DFT results

Task: estimate the LC-ωPBE-D3(BJ)/SMD//B3LYP-D4 result for the aqueous reaction HF + Si(OH)2(NHSiH3)(CH2SiH3) → SiH3(NH2) + SiF(OH)2(CH2SiH3) (undissociated molecules at 1 mol/L in pure water, no explicit solvent) (remark: checked against only a few measurements; the continuum hydrates HF too weakly).
Answer: reaction Gibbs energy ΔrG at 25 °C -70.3 kJ mol⁻¹

Task: estimate the r2SCAN meta-GGA result for an O atom (bonded to 2 Ga and 2 Zn; 3.75 Å from the defect) at interstitial H (charge +1; as a hydroxyl; nearest metals In at 2.5 Å, In at 2.7 Å, In at 2.7 Å, Zn at 2.7 Å and Ga at 2.7 Å) in amorphous InGaZnO₄ generated with a cooling rate of 3 K/ps (remark: not checked against measurements; a learned potential made the glass; without the cell's charged background, about 0.2 eV higher per unit of positive charge; with the core hole its sign may differ).
Answer: initial-state O 1s binding energy relative to the average for oxygen in the defect-free film 0.88 eV and initial-state chemical shift of the O 1s XPS binding energy from the same atom's defect-free value 0.06 eV